Relaxed structures from a DFT study of In on Hf's site next to a vacancy of O in HfO2 (P21/c); on the O site with 3 Hf at 2.04 to 2.14 Å

They can include metastable forms, forms that only their symmetry keeps from distorting, and reference structures, such as a clean host or a free molecule. Many lattices were held, and may come from another functional. Learned potentials proposed many of the starting structures, and made any amorphous part.

A supercell with the defect (47 Hf, 1 In and 95 O atoms, charge -3), relaxed in r2SCAN:
143
Lattice="-4.2489 10.3633 -5.2169 4.2489 10.3633 5.2169 11.0918 -5.1816 -5.2374" pbc="T T T"
Hf 7.689 5.473 -8.855
O 5.959 6.459 -7.88
O 6.648 3.811 -7.739
O 6.643 9.122 -7.728
O 8.462 0.836 -7.024
O 3.311 5.996 -6.987
O 8.485 11.257 -7.024
O 8.415 5.887 -6.907
Hf 5.067 10.146 -6.755
Hf 5.086 4.952 -6.732
Hf 7.316 7.547 -6.424
Hf 7.303 2.364 -6.323
Hf 2.178 7.55 -6.301
O 9.053 3.377 -6.056
O 9.059 8.597 -6.099
O 9.07 -1.733 -6.029
O 3.91 3.412 -6.042
O -1.203 8.645 -6.017
O 3.9 8.626 -6.036
O 10.947 -3.9 -5.357
O 0.702 11.523 -5.371
O 5.735 1.24 -5.346
O 10.844 1.257 -5.347
O 0.617 6.423 -5.329
O 5.719 6.432 -5.317
O 10.84 6.433 -5.32
O 5.743 11.624 -5.342
O 10.853 11.618 -5.347
O 6.237 3.916 -5.134
O 1.112 9.064 -5.093
O 6.22 9.11 -5.131
O 8.039 1.723 -4.415
O 2.93 6.918 -4.404
O 8.039 6.918 -4.432
O 2.953 12.098 -4.411
O 8.05 12.085 -4.422
Hf 9.753 7.967 -4.151
Hf 4.655 13.18 -4.154
Hf 9.781 13.177 -4.152
Hf 9.903 -2.406 -4.119
Hf 4.659 2.799 -4.145
Hf 9.766 2.803 -4.144
Hf -0.473 8.01 -4.115
Hf 4.665 7.991 -4.148
In -1.355 12.718 -3.951
Hf 6.89 0.203 -3.688
Hf 12.008 0.231 -3.704
Hf 1.768 5.406 -3.708
Hf 6.867 5.412 -3.725
Hf 11.992 5.409 -3.706
Hf 1.721 10.624 -3.715
Hf 6.871 10.574 -3.723
Hf 11.97 10.57 -3.713
Hf 6.892 15.77 -3.7
O 3.493 4.335 -3.467
O 8.607 4.331 -3.453
O 8.604 -0.884 -3.434
O -1.617 9.526 -3.409
O 3.472 9.511 -3.442
O 8.601 9.5 -3.446
O 8.577 14.647 -3.417
O 3.486 14.691 -3.439
O 5.284 1.323 -2.744
O 10.412 1.368 -2.728
O 0.178 6.515 -2.722
O 5.305 6.515 -2.718
O 10.431 6.523 -2.722
O 0.171 11.681 -2.653
O 5.31 11.695 -2.745
O 10.405 11.682 -2.738
O 5.296 16.882 -2.737
O 5.791 3.828 -2.564
O 5.783 -1.343 -2.498
O 0.657 3.857 -2.549
O 10.917 3.867 -2.509
O 0.698 9.02 -2.491
O 5.789 9.024 -2.515
O 10.906 9.024 -2.488
O 5.785 14.2 -2.514
O 0.782 14.32 -2.375
O 2.498 0.853 -1.823
O 7.608 0.874 -1.818
O 2.494 6.05 -1.804
O 7.622 6.05 -1.827
O 12.759 6.067 -1.817
O 7.606 11.208 -1.809
O 2.514 11.27 -1.826
O 2.529 16.453 -1.808
Hf 4.204 10.153 -1.559
Hf 4.235 -0.219 -1.518
Hf 4.229 4.915 -1.499
Hf -0.89 4.968 -1.519
Hf 9.337 4.963 -1.537
Hf -0.883 10.125 -1.502
Hf 9.336 10.132 -1.532
Hf -0.868 15.32 -1.548
Hf 4.212 15.339 -1.547
Hf 1.342 2.404 -1.207
Hf 6.383 2.396 -1.059
Hf 11.55 2.381 -1.101
Hf 6.417 7.53 -1.09
Hf 1.328 7.551 -1.094
Hf 11.588 7.561 -1.067
Hf 6.433 12.734 -1.107
Hf 1.293 12.763 -1.116
Hf 1.331 17.921 -1.088
O 3.017 3.441 -0.941
O 8.196 3.434 -0.846
O 13.264 3.48 -0.823
O 8.152 8.623 -0.832
O 3.037 8.661 -0.818
O 3.055 13.825 -0.82
O 9.992 6.439 -0.122
O 4.814 6.465 -0.113
O 4.864 11.615 -0.138
O 5.508 4.018 -0.022
O 0.319 3.949 0.075
O 10.486 3.938 0.101
O 0.248 9.113 0.123
O 5.36 9.108 0.092
O 10.466 9.093 0.111
O 5.37 14.284 0.092
O 0.225 19.486 0.104
O 0.228 14.275 0.153
O 7.162 6.881 0.784
O 12.34 6.877 0.793
O 2.049 6.96 0.816
O 2.069 12.087 0.791
O 7.168 12.086 0.803
O 2.056 17.27 0.822
Hf 3.777 13.177 1.048
Hf 3.795 7.994 1.083
Hf 8.877 7.967 1.069
Hf 5.939 5.321 1.499
Hf 6.008 10.568 1.498
O 2.658 4.421 1.789
O 2.628 9.511 1.81
O 7.722 9.484 1.775
O 2.601 14.672 1.795
O 4.434 6.554 2.501
O 4.437 11.701 2.458
O 4.943 9.044 2.713
Hf 3.386 10.149 3.71
